Simulation summary

* monoclinic hafnia in #14, nearest-neighbor Zr_Hf–Zr_Hf pair, charge -1, spin 1/2, about C1 symmetry, nucleus: Zr with 7 O at 2.10 to 2.27 Å, part of the defect, 3.29 Å from the atom with the most spin: HSE06 local spin population from Voronoi analysis 0.238 electrons, l = 0 projected spin population in the atom's PAW sphere 0.017 electrons, site-projected net spin of p character (PAW sphere) 0.001 electrons, d-orbital spin population in the atom's PAW sphere 0.170 electrons, f-orbital spin population in the atom's PAW sphere 0.001 electrons
* diamond-cubic Ge in Fd-3m, In on Ge's site next to N on Ge's site, at the measured lattice, charge -1, spin 1/2, about C3v symmetry, nucleus: In with 1 N at 2.32 Å and 3 Ge at 2.60 Å, part of the defect, 3.46 Å from the atom with the most spin: r2SCAN on HSE06 geometries (remark: the cell is far too small for this state; sensitive to the k-mesh) local spin population from Voronoi analysis 0.019 electrons
* diamond cubic silicon, nearest-neighbor S_Si–Sb_Si pair, charge 0, spin 1/2, about C3v symmetry, nucleus: Si with 4 Si at 2.34 to 2.36 Å, 5.83 Å from the atom with the most spin, mean of 3 alike: HSE06 (remark: the cell is far too small for this state) local spin population from Voronoi analysis 0.005 electrons, l = 0 projected spin population in the atom's PAW sphere 0.002 electrons, site-projected net spin of p character (PAW sphere) 0.001 electrons
* ZB gallium arsenide, nearest-neighbor As_Ga–O_As pair, charge 0, spin 1/2, about C3v symmetry, nucleus: As with 4 Ga at 2.45 to 2.48 Å, 8.31 Å from the atom with the most spin, mean of 6 alike: PBEsol on HSE06 geometries (remark: this charge is never the stable one; the cell is far too small for this state) local spin population from Voronoi analysis 0.010 electrons
* baddeleyite (zirconium dioxide), nearest-neighbor Nb_Zr–O_i pair, charge 0, spin 1/2, about C1 symmetry, nucleus: Nb with 7 O at 1.92 to 2.39 Å, part of the defect, 3.72 Å from the atom with the most spin: DD-PBE0 on HSE06 geometries (remark: this charge is never the stable one) local spin population from Voronoi analysis -0.001 electrons
* wurtzite aluminum nitride, nearest-neighbor Ti_Al–H_i pair, charge +1, spin 1/2, about Cs symmetry, nucleus: Ti with 4 N at 1.94 to 2.14 Å, part of the defect and with the most spin: r2SCAN on HSE06 geometries (remark: this charge is never the stable one) local spin population from Voronoi analysis 0.866 electrons
* α-aluminum oxide in #167, point defect Au_i, charge 0, spin 1/2, about C1 symmetry, nucleus: Au with 3 O at 2.13 to 2.23 Å and 4 Al at 2.28 to 2.41 Å, part of the defect and with the most spin: HSE06 (remark: this charge is never the stable one) local spin population from Voronoi analysis 0.239 electrons, l = 0 projected spin population in the atom's PAW sphere 0.261 electrons, site-projected net spin of p character (PAW sphere) -0.007 electrons, d-orbital spin population in the atom's PAW sphere -0.007 electrons
* cubic indium phosphide in #216, point defect In_P, charge +2, spin 1, about C3v symmetry, nucleus: In with 3 P at 2.52 to 2.55 Å and 1 In at 2.85 Å, 2.85 Å from the atom with the most spin, mean of 3 alike: HSE06 (remark: the ground state is unsure) local spin population from Voronoi analysis 0.183 electrons, l = 0 projected spin population in the atom's PAW sphere 0.011 electrons, site-projected net spin of p character (PAW sphere) 0.150 electrons, d-orbital spin population in the atom's PAW sphere 0.024 electrons
* 3C-SiC in F-43m, Al on Si's site next to Al on Si's site, 3C polytype, charge -1, spin 1/2, about C2v symmetry, nucleus: Si with 4 C at 1.85 to 1.89 Å, 3.57 Å from the atom with the most spin, mean of 4 alike: HSE06 local spin population from Voronoi analysis -0.002 electrons, l = 0 projected spin population in the atom's PAW sphere -0.001 electrons, site-projected net spin of p character (PAW sphere) -0.002 electrons, d-orbital spin population in the atom's PAW sphere 0.002 electrons
* B1 magnesium oxide, point defect Mn_Mg, charge 0, spin 5/2, about Oh symmetry, nucleus: Mn with 6 O at 2.16 Å, part of the defect and with the most spin: PBEsol on HSE06 geometries local spin population from Voronoi analysis 4.448 electrons
* zinc-blende Si0.5Ge0.5, point defect Pd_Si, an ordered alloy, charge +1, spin 1/2, about C3v symmetry, nucleus: Ge with 4 Si at 2.40 to 2.41 Å, 7.96 Å from the atom with the most spin, mean of 3 alike: HSE06 (remark: sensitive to the k-mesh) local spin population from Voronoi analysis 0.012 electrons, l = 0 projected spin population in the atom's PAW sphere 0.001 electrons, site-projected net spin of p character (PAW sphere) 0.007 electrons, d-orbital spin population in the atom's PAW sphere 0.001 electrons
* zinc-blende GaP in F-43m, Ga on P's site, charge 0, spin 1, about C3v symmetry, nucleus: Ga with 1 Ga at 2.35 Å and 3 P at 2.36 to 2.37 Å, 2.35 Å from the atom with the most spin: HSE06 (remark: the ground state is unsure) local spin population from Voronoi analysis 0.001 electrons, l = 0 projected spin population in the atom's PAW sphere -0.009 electrons, site-projected net spin of p character (PAW sphere) -0.013 electrons, d-orbital spin population in the atom's PAW sphere 0.012 electrons
* tetragonal hafnium silicate (HfSiO4) in #141, nearest-neighbor P_Si–Ti_Hf pair, charge -3, spin 1, about C1 symmetry, nucleus: Hf with 8 O at 2.11 to 2.35 Å, 3.55 Å from the atom with the most spin: DD-PBE0 on HSE06 geometries local spin population from Voronoi analysis 0.004 electrons
* ordered Hf0.5Zr0.5O2 in #7, nearest-neighbor W_Hf–Y_Hf pair, polar orthorhombic phase, Hf and Zr in alternate (001) planes, charge 0, spin 1/2, about C1 symmetry, nucleus: W with 7 O at 1.89 to 2.25 Å, part of the defect and with the most spin: HSE06 local spin population from Voronoi analysis 0.747 electrons, l = 0 projected spin population in the atom's PAW sphere 0.041 electrons, site-projected net spin of p character (PAW sphere) 0.003 electrons, d-orbital spin population in the atom's PAW sphere 0.730 electrons
* orthorhombic disilicon dinitride oxide (Si2N2O) in #36, nearest-neighbor N_O–N_O pair, charge +1, spin 1/2, about Cs symmetry, nucleus: Si with 4 N at 1.69 to 1.84 Å, 2.7 Å from the atom with the most spin, mean of 2 alike: DD-PBE0 on HSE06 geometries local spin population from Voronoi analysis 0.007 electrons
* α-gallium nitride, point defect Pt_i, charge +3, spin 1/2, about C1 symmetry, nucleus: Ga with 4 N at 1.89 to 1.99 Å and 1 Ga at 2.73 Å, 3.94 Å from the atom with the most spin: r2SCAN on HSE06 geometries (remark: this charge is never the stable one) local spin population from Voronoi analysis 0.013 electrons
* beta-silicon nitride in #176, point defect Tc_Si, charge +2, spin 1/2, about Cs symmetry, nucleus: Si with 4 N at 1.71 to 1.78 Å, 3.02 Å from the atom with the most spin, mean of 2 alike: DD-PBE0 on HSE06 geometries local spin population from Voronoi analysis 0.008 electrons
* low quartz (silica), nearest-neighbor Ga_Si–Zr_Si pair, charge 0, spin 1/2, about C1 symmetry, nucleus: Si with 4 O at 1.60 to 1.62 Å, 4.84 Å from the atom with the most spin: DD-PBE0 on HSE06 geometries (remark: HSE06, which gave the structure, may spread the hole too far) local spin population from Voronoi analysis 0.000 electrons
* hexagonal lanthana in #164, point defect Sn_La, charge 0, spin 1/2, about C3v symmetry, nucleus: La with 7 O at 2.38 to 2.76 Å, 5.33 Å from the atom with the most spin, mean of 3 alike: PBEsol on HSE06 geometries (remark: this charge is never the stable one) local spin population from Voronoi analysis 0.001 electrons
* tetragonal STO, point defect Tc_Ti, charge -1, spin 1, about C2h symmetry, nucleus: Ti with 6 O at 1.92 to 1.99 Å, 3.9 Å from the atom with the most spin, mean of 2 alike: r2SCAN on HSE06 geometries (remark: some of the distortion may be the host's own) local spin population from Voronoi analysis 0.033 electrons
* InGaZnO4 in P2/m, vacancy of O next to a vacancy of O, Ga and Zn ordered in rows, charge +1, spin 1/2, on the O site with 3 In and 1 Zn at a mean 2.12 Å and the O site with 3 In and 1 Zn at a mean 2.12 Å, about C2h symmetry, nucleus: O with 1 Zn at 1.98 Å and 3 In at 2.15 to 2.17 Å, 3.91 Å from the atom with the most spin, mean of 4 alike: r2SCAN on HSE06 geometries (remark: this charge is never the stable one) local spin population from Voronoi analysis 0.012 electrons